DFT results

With transition-state theory on r2SCAN+rVV10, we obtain for the reaction O-SiH(NMe2)(OH)* + H2O → O-SiH(OH)2* + HNMe2 (co-reactant's ligand exchange; following O-H* + SiH(NMe2)3 → O-SiH(NMe2)2* + HNMe2 and then O-SiH(NMe2)2* + H2O → O-SiH(NMe2)(OH)* + HNMe2; the grafted Si is bonded to one O of the surface) on OH-terminated α-cristobalite SiO2(101) with 4.9 OH nm⁻² as single silanols (cell area 1.63 nm²) (remark: this method missed its lab check on barriers; a higher saddle may lie on the way; the products lie above the transition state) a decadic logarithm of the rate of passage over the barrier (s⁻¹ per empty site) starting from gas at 1 Torr and 200 °C of 1.5, a decadic logarithm of the rate of passage over the barrier (s⁻¹ per empty site) starting from gas at 1 Torr and 300 °C of 1.5, a decadic logarithm of the rate of passage over the barrier (s⁻¹ per empty site) starting from gas at 1 Torr and 400 °C of 1.5, a base-10 logarithm of the forward reaction rate constant (s⁻¹) from the adsorbed complex at 100 °C of 1.1, a base-10 logarithm of the forward reaction rate constant (s⁻¹) from the adsorbed complex at 200 °C of 3.5 and a base-10 logarithm of the forward reaction rate constant (s⁻¹) from the adsorbed complex at 300 °C of 5.0.
Calculations on the etch step (*Ge)(*Si)(*SiH)GeH + H2O(g) → (*Ge)(*Si)GeH(OH) + *SiH2 (H2O breaking the Ge-Si dimer bond) on (2×1)-reconstructed Si0.5Ge0.5(100) surface with each dimer atom terminated by one hydrogen atom (at the reacting Ge, whose initial neighbours H, Si, Si and Ge sit at 1.54, 2.40, 2.46 and 2.44 Å, with cleavage of the 2.46 Å bond, lateral cell area 1.22 nm²) with transition-state theory on HSE06-D3(BJ)//r2SCAN+rVV10 (remark: r2SCAN+rVV10 missed its lab check on barriers; one random arrangement of the alloy) yield a log base 10 of the number of barrier crossings per second per open site from the gas at 25 °C and 1 Torr of -19.4, a log base 10 of the number of barrier crossings per second per open site from the gas at 250 °C and 1 Torr of -9.8, a log base 10 of the number of barrier crossings per second per open site from the gas at 600 °C and 1 Torr of -4.5, a log10 k (k in s⁻¹, reaction from the adsorbed state, 25 °C) of -13.3 and a log10 k (k in s⁻¹, reaction from the adsorbed state, 250 °C) of -2.5.
Calculations on the etch step HCl(g) → Cl (on 1 Ti) + H (on 1 O), with the surface's Ti-F formed (HCl splitting its H-Cl bond, starting over Ti and O) on fluorinated anatase TiO2(001), with 4.7 terminal F per nm² (1.28 nm² cell) with transition-state theory on ωB97M-V//r2SCAN+rVV10 (remark: not checked against measurements) yield a log10 of the rate in s⁻¹ at which a free site reacts over the barrier with the gas at 1 Torr, 25 °C of 2.6, a log10 of the rate in s⁻¹ at which a free site reacts over the barrier with the gas at 1 Torr, 250 °C of 2.8, a log10 of the rate in s⁻¹ at which a free site reacts over the barrier with the gas at 1 Torr, 600 °C of 3.1, a log10 of the surface reaction rate constant in s⁻¹ at 25 °C, from the adsorbed state of 9.3 and a log10 of the surface reaction rate constant in s⁻¹ at 250 °C, from the adsorbed state of 10.8.
With transition-state theory on RPBE//r2SCAN+rVV10, we obtain for the ligand transfer F* + CCl4 → Cl* + CFCl3, which hands Cl to a top Hf atom (originally bonded to 6 F) on HfF4(100) (1.52 nm² cell) (remark: r2SCAN+rVV10 missed its lab check on barriers) a log10 of the rate in s⁻¹ at which a free site reacts over the barrier with the gas at 1 Torr, 150 °C of -14.8, a log10 of the rate in s⁻¹ at which a free site reacts over the barrier with the gas at 1 Torr, 250 °C of -11.7 and a log10 of the rate in s⁻¹ at which a free site reacts over the barrier with the gas at 1 Torr, 350 °C of -9.6.
With transition-state theory on r2SCAN+rVV10, we obtain for the etch step (*Ge)SiH2F + HF(g) → *GeH + SiH2F2(g) (HF breaking the last Si-Ge back bond) on (111) surface of germanium with every outermost atom terminated by a single hydrogen atom (cell area 1.25 nm²) (remark: this method missed its lab check on barriers) a log base 10 of the number of barrier crossings per second per open site from the gas at 25 °C and 1 Torr of -13.5, a log base 10 of the number of barrier crossings per second per open site from the gas at 250 °C and 1 Torr of -6.7, a log base 10 of the number of barrier crossings per second per open site from the gas at 600 °C and 1 Torr of -3.0, a log10 k (k in s⁻¹, reaction from the adsorbed state, 25 °C) of -8.8, a log10 k (k in s⁻¹, reaction from the adsorbed state, 250 °C) of -0.1 and a log10 k (k in s⁻¹, reaction from the adsorbed state, 600 °C) of 4.6.
Calculations on the ligand transfer F* + Ga(CH3)3 → CH3* + GaF(CH3)2, which hands CH3 to a top Zr atom (originally bonded to 6 F) on β-ZrF4(-111) (1.80 nm² cell) with transition-state theory on HSE06-D3(BJ)//r2SCAN+rVV10 (remark: r2SCAN+rVV10 missed its lab check on barriers; a higher saddle may lie on the way; a lower path may exist; the products lie above the transition state) yield a log10 of the rate in s⁻¹ at which a free site reacts over the barrier with the gas at 1 Torr, 150 °C of -0.9, a log10 of the rate in s⁻¹ at which a free site reacts over the barrier with the gas at 1 Torr, 250 °C of -0.9, a log10 of the rate in s⁻¹ at which a free site reacts over the barrier with the gas at 1 Torr, 350 °C of -0.9, a log10 of the surface reaction rate constant in s⁻¹ at 150 °C, from the adsorbed state of 4.1, a log10 of the surface reaction rate constant in s⁻¹ at 250 °C, from the adsorbed state of 5.4 and a log10 of the surface reaction rate constant in s⁻¹ at 350 °C, from the adsorbed state of 6.3.
Calculations on the ligand transfer O* + CCl4 → O-CCl3* + Cl*, which hands Cl to a top Y atom (originally bonded to 5 O) on adsorbate-free Y2O3(111) (bixbyite) (1.94 nm² supercell) with transition-state theory on RPBE//r2SCAN+rVV10 (remark: not checked against measurements; a lower path may exist; the ligand ends on another atom) yield a log10 of the rate in s⁻¹ at which a free site reacts over the barrier with the gas at 1 Torr, 250 °C of -2.3 and a log10 of the rate in s⁻¹ at which a free site reacts over the barrier with the gas at 1 Torr, 350 °C of -1.5.
Calculations on the ligand transfer F* + SiCl4 → Cl* + SiFCl3, which hands Cl to a top Zr atom (originally bonded to 5 F and 3 O; already with 1 Cl in place of as many F) on fluorinated (-111)-oriented slab of monoclinic ZrO2 with 18.0 × 10¹⁴ fluorine atoms per cm² (1.33 nm² supercell) with transition-state theory on ωB97M-V//r2SCAN+rVV10 (remark: r2SCAN+rVV10 missed its lab check on barriers; a higher saddle may lie on the way; the products lie above the transition state; the starting surface has a lower form; the surface is metastable, as it has a lower form) yield a log10 of the rate in s⁻¹ at which a free site reacts over the barrier with the gas at 1 Torr, 150 °C of -8.0, a log10 of the rate in s⁻¹ at which a free site reacts over the barrier with the gas at 1 Torr, 250 °C of -6.4, a log10 of the rate in s⁻¹ at which a free site reacts over the barrier with the gas at 1 Torr, 350 °C of -5.3, a log10 of the surface reaction rate constant in s⁻¹ at 150 °C, from the adsorbed state of -2.5, a log10 of the surface reaction rate constant in s⁻¹ at 250 °C, from the adsorbed state of 0.1 and a log10 of the surface reaction rate constant in s⁻¹ at 350 °C, from the adsorbed state of 1.8.
With transition-state theory on r2SCAN+rVV10, we obtain for the etch step (*NH)(*O)Si(OH)2 + H2O(g) → (*O)Si(OH)3 + *NH2 (H2O breaking the Si-N back bond, with a neighbouring group of the surface as the proton's relay; once the site has reacted with 1 H2O) on amorphous Si2N2O with surface concentrations [NH2] = 1.7 nm⁻², [OH] = 3.4 nm⁻² and [NH] = 3.4 nm⁻² (four-coordinate Si site, Si-O = 1.62/1.63/1.66 Å and Si-N = 1.71 Å in the initial state, 1.71 Å bond dissociates, 1.18 nm² periodic cell) (remark: this method missed its lab check on barriers; its edge-sharing tetrahedra may be unusually reactive; one patch of a glass that a learned potential made; one site of one small amorphous model; the surface is metastable, as it has a lower form) a log base 10 of the number of barrier crossings per second per open site from the gas at 250 °C and 1 Torr of -13.2, a log base 10 of the number of barrier crossings per second per open site from the gas at 600 °C and 1 Torr of -7.1, a log10 k (k in s⁻¹, reaction from the adsorbed state, 25 °C) of -25.8, a log10 k (k in s⁻¹, reaction from the adsorbed state, 250 °C) of -9.5 and a log10 k (k in s⁻¹, reaction from the adsorbed state, 600 °C) of -0.9.
With transition-state theory on RPBE//r2SCAN+rVV10, we obtain for the reaction H(g) + CH3* → CH2* + H2(g) (abstraction by a radical) at a surface C atom on otherwise hydrogen-terminated diamond(110) (neighbouring C capped by H, 1.07 nm² simulation cell) (remark: r2SCAN+rVV10 missed its lab check on barriers) a decadic logarithm of the rate per available site in 1/s, from the gas phase over the barrier, at 1 Torr and 700 °C of 4.4, a decadic logarithm of the rate per available site in 1/s, from the gas phase over the barrier, at 1 Torr and 900 °C of 4.5 and a decadic logarithm of the rate per available site in 1/s, from the gas phase over the barrier, at 1 Torr and 1100 °C of 4.6.
Calculations on the reaction O-H* + ZrCl4 → O-ZrCl3* + HCl (first ligand exchange) on chlorinated α-Al2O3(0001), with 5.1 terminal Cl and 5.1 bridging OH per nm² (1.37 nm² cell) with transition-state theory on HSE06-D3(BJ)//r2SCAN+rVV10 (remark: r2SCAN+rVV10 missed its lab check on barriers) yield a decadic logarithm of the rate of passage over the barrier (s⁻¹ per empty site) starting from gas at 1 Torr and 100 °C of -17.5, a decadic logarithm of the rate of passage over the barrier (s⁻¹ per empty site) starting from gas at 1 Torr and 200 °C of -13.7, a decadic logarithm of the rate of passage over the barrier (s⁻¹ per empty site) starting from gas at 1 Torr and 300 °C of -11.2, a decadic logarithm of the rate of passage over the barrier (s⁻¹ per empty site) starting from gas at 1 Torr and 400 °C of -9.4, a base-10 logarithm of the forward reaction rate constant (s⁻¹) from the adsorbed complex at 100 °C of -11.9 and a base-10 logarithm of the forward reaction rate constant (s⁻¹) from the adsorbed complex at 200 °C of -6.8.
Calculations on the reaction AsH3(g) → AsH2* + H* (dissociative adsorption; AsH2 goes to the Ga atom and H to the N atom) at two top atoms that face each other across a trough (bare Ga and bare N) on clean (10-10)-oriented GaN surface (1.32 nm² supercell) with transition-state theory on rev-vdW-DF2//r2SCAN+rVV10 (remark: r2SCAN+rVV10 missed its lab check on barriers) yield a decadic logarithm of the rate per available site in 1/s, from the gas phase over the barrier, at 1 Torr and 1100 °C of 4.4, a log10 of the surface reaction rate constant in s⁻¹, starting from the adsorbed state, at 700 °C of 11.9, a log10 of the surface reaction rate constant in s⁻¹, starting from the adsorbed state, at 900 °C of 12.1 and a log10 of the surface reaction rate constant in s⁻¹, starting from the adsorbed state, at 1100 °C of 12.3.
With transition-state theory on RPBE//r2SCAN+rVV10, we obtain for the reaction H(g) + F* → HF(g) (abstraction by a radical) at a surface Si atom at a step's edge on H-covered 4H-SiC(000-1) with bilayer steps, apart from the reacting sites (neighbouring Si capped by H, 2.62 nm² simulation cell) (remark: r2SCAN+rVV10 missed its lab check on barriers) a decadic logarithm of the rate per available site in 1/s, from the gas phase over the barrier, at 1 Torr and 1100 °C of 1.3, a decadic logarithm of the rate per available site in 1/s, from the gas phase over the barrier, at 1 Torr and 1350 °C of 2.1 and a decadic logarithm of the rate per available site in 1/s, from the gas phase over the barrier, at 1 Torr and 1600 °C of 2.6.
With transition-state theory on rev-vdW-DF2//r2SCAN+rVV10, we obtain for the reaction O-H* + InMe3 → O-InMe2* + CH4 (first ligand exchange) on AlN(10-10), with one OH on each top Al and one H on each top N (0.93 nm² cell) (remark: r2SCAN+rVV10 missed its lab check on barriers) a decadic logarithm of the rate per available site in 1/s, from the gas phase over the barrier, at 1 Torr and 100 °C of 2.3, a decadic logarithm of the rate per available site in 1/s, from the gas phase over the barrier, at 1 Torr and 200 °C of 1.7, a decadic logarithm of the rate per available site in 1/s, from the gas phase over the barrier, at 1 Torr and 300 °C of 1.3, a decadic logarithm of the rate per available site in 1/s, from the gas phase over the barrier, at 1 Torr and 400 °C of 1.0, a log10 of the surface reaction rate constant in s⁻¹, starting from the adsorbed state, at 100 °C of 6.4 and a log10 of the surface reaction rate constant in s⁻¹, starting from the adsorbed state, at 200 °C of 7.7.
Calculations on the reaction H2 → H* + H* (dissociative adsorption) on W(110), with half a layer of O in threefold hollows (2×1) (1.13 nm² cell) with transition-state theory on r2SCAN+rVV10 (remark: this method missed its lab check on barriers; a barrierless path may exist) yield a decadic logarithm of the rate per available site in 1/s, from the gas phase over the barrier, at 1 Torr and 100 °C of 4.2, a decadic logarithm of the rate per available site in 1/s, from the gas phase over the barrier, at 1 Torr and 200 °C of 4.3, a decadic logarithm of the rate per available site in 1/s, from the gas phase over the barrier, at 1 Torr and 300 °C of 4.4 and a decadic logarithm of the rate per available site in 1/s, from the gas phase over the barrier, at 1 Torr and 400 °C of 4.5.
With transition-state theory on ωB97M-V//r2SCAN+rVV10, we obtain for the etch step CHF3(g) → CHF2 (on 1 O) + F (on 1 Ga), with the surface's O-Ga parted (CHF3 breaking its C-F bond) on bare amorphous InGaZnO4 (1.16 nm² cell) (remark: not checked against measurements; a lower path may exist; one patch of a glass that a learned potential made) a log10 of the rate in s⁻¹ at which a free site reacts over the barrier with the gas at 1 Torr, 250 °C of -11.5, a log10 of the rate in s⁻¹ at which a free site reacts over the barrier with the gas at 1 Torr, 600 °C of -5.7, a log10 of the surface reaction rate constant in s⁻¹ at 25 °C, from the adsorbed state of -22.8, a log10 of the surface reaction rate constant in s⁻¹ at 250 °C, from the adsorbed state of -7.5 and a log10 of the surface reaction rate constant in s⁻¹ at 600 °C, from the adsorbed state of 0.8.
With transition-state theory on RPBE//r2SCAN+rVV10, we obtain for the etch step *AsH + HCl(g) → Cl (on 1 In) + *AsH-H (HCl splitting its H-Cl bond; once the site has reacted with 1 HCl) on bare In0.5Ga0.5As(110) (1.46 nm² cell) (remark: not checked against measurements; a barrierless path may exist; the alloy is an ordered stand-in) a log base 10 of the number of barrier crossings per second per open site from the gas at 250 °C and 1 Torr of -2.8, a log base 10 of the number of barrier crossings per second per open site from the gas at 600 °C and 1 Torr of -0.4, a log10 k (k in s⁻¹, reaction from the adsorbed state, 25 °C) of -0.4 and a log10 k (k in s⁻¹, reaction from the adsorbed state, 250 °C) of 5.4.
Calculations on the reaction Si4H10(g) → Si2H5* + Si2H5* (dissociative adsorption) at the two atoms of one dimer (bare Si and bare Si) on H-terminated Si(001)-(2×1) except at the reaction site (2.36 nm² supercell) with transition-state theory on RPBE//r2SCAN+rVV10 (remark: r2SCAN+rVV10 missed its lab check on barriers; a lower path may exist) yield a decadic logarithm of the rate per available site in 1/s, from the gas phase over the barrier, at 1 Torr and 400 °C of -6.7.
With transition-state theory on ωB97M-V//r2SCAN+rVV10, we obtain for the reaction H2(g) + Cl* → H* + HCl(g) (exchange with a surface group; the molecule's H atom bonds to the surface group's Cl atom, and the rest of the molecule stays on the surface) at a surface In atom on otherwise clean InSb(110) (a neighbouring Sb bears H, 1.80 nm² cell) (remark: not checked against measurements; the products lie above the transition state) a decadic logarithm of the rate per available site in 1/s, from the gas phase over the barrier, at 1 Torr and 300 °C of -3.5, a decadic logarithm of the rate per available site in 1/s, from the gas phase over the barrier, at 1 Torr and 400 °C of -2.4 and a decadic logarithm of the rate per available site in 1/s, from the gas phase over the barrier, at 1 Torr and 500 °C of -1.5.
Calculations on the reaction O-H* + Si2Cl6 → O-Si(SiCl3)Cl2* + HCl (first ligand exchange; SiCl3 = trichlorosilyl) on GaAs(110) with OH on every surface Ga and H on every surface As, one per atom (1.35 nm² supercell) with transition-state theory on HSE06-D3(BJ)//r2SCAN+rVV10 (remark: r2SCAN+rVV10 missed its lab check on barriers; a lower path may exist) yield a decadic logarithm of the rate per available site in 1/s, from the gas phase over the barrier, at 1 Torr and 200 °C of 4.2, a decadic logarithm of the rate per available site in 1/s, from the gas phase over the barrier, at 1 Torr and 300 °C of 3.3 and a decadic logarithm of the rate per available site in 1/s, from the gas phase over the barrier, at 1 Torr and 400 °C of 2.7.
With transition-state theory on HSE06-D3(BJ)//r2SCAN+rVV10, we obtain for the reaction SiH4(g) + H* → SiH3* + H2(g) (exchange with a surface group; the molecule's H atom bonds to the surface group's H atom, and the rest of the molecule stays on the surface) at a surface N atom on H-covered InN(000-1) (H on three top atoms in four, 1.30 nm² cell) (remark: not checked against measurements) a decadic logarithm of the rate per available site in 1/s, from the gas phase over the barrier, at 1 Torr and 400 °C of 3.1, a decadic logarithm of the rate per available site in 1/s, from the gas phase over the barrier, at 1 Torr and 550 °C of 3.1, a decadic logarithm of the rate per available site in 1/s, from the gas phase over the barrier, at 1 Torr and 700 °C of 3.2, a log10 of the surface reaction rate constant in s⁻¹, starting from the adsorbed state, at 400 °C of 7.8, a log10 of the surface reaction rate constant in s⁻¹, starting from the adsorbed state, at 550 °C of 8.9 and a log10 of the surface reaction rate constant in s⁻¹, starting from the adsorbed state, at 700 °C of 9.6.
With transition-state theory on HSE06-D3(BJ)//r2SCAN+rVV10 with a ωB97M-V cluster correction, we obtain for the reaction N-SiF3* + NH3 → N-SiF2(NH2)* + HF (co-reactant's ligand exchange; following N-H* + SiF4 → N-SiF3* + HF; the grafted Si is bonded to one NH of the surface) on β-Si3N4(0001) terminated with 6.0 NH2 and 6.0 NH groups per nm² (cell area 1.50 nm²) (remark: r2SCAN+rVV10 missed its lab check on barriers; the products lie above the transition state) a decadic logarithm of the rate of passage over the barrier (s⁻¹ per empty site) starting from gas at 1 Torr and 100 °C of -4.0, a decadic logarithm of the rate of passage over the barrier (s⁻¹ per empty site) starting from gas at 1 Torr and 200 °C of -2.9, a decadic logarithm of the rate of passage over the barrier (s⁻¹ per empty site) starting from gas at 1 Torr and 300 °C of -2.2, a decadic logarithm of the rate of passage over the barrier (s⁻¹ per empty site) starting from gas at 1 Torr and 400 °C of -1.6, a base-10 logarithm of the forward reaction rate constant (s⁻¹) from the adsorbed complex at 100 °C of 2.4 and a base-10 logarithm of the forward reaction rate constant (s⁻¹) from the adsorbed complex at 200 °C of 4.6.
With transition-state theory on ωB97M-V//r2SCAN+rVV10, we obtain for the reaction O-SnCl3* + H2O → O-SnCl2(OH)* + HCl (co-reactant's ligand exchange; following O-H* + SnCl4 → O-SnCl3* + HCl; the grafted Sn is bonded to one O and one OH of the surface) on hydroxylated rutile SnO2(110) with 4.7 terminal OH and 4.7 bridging OH per nm² (1.29 nm² supercell) (remark: r2SCAN+rVV10 missed its lab check on barriers; sensitive to the slab's thickness; the products lie above the transition state) a decadic logarithm of the rate per available site in 1/s, from the gas phase over the barrier, at 1 Torr and 100 °C of -3.8, a decadic logarithm of the rate per available site in 1/s, from the gas phase over the barrier, at 1 Torr and 200 °C of -2.7, a decadic logarithm of the rate per available site in 1/s, from the gas phase over the barrier, at 1 Torr and 300 °C of -1.9, a decadic logarithm of the rate per available site in 1/s, from the gas phase over the barrier, at 1 Torr and 400 °C of -1.3, a log10 of the surface reaction rate constant in s⁻¹, starting from the adsorbed state, at 100 °C of -0.5 and a log10 of the surface reaction rate constant in s⁻¹, starting from the adsorbed state, at 200 °C of 2.3.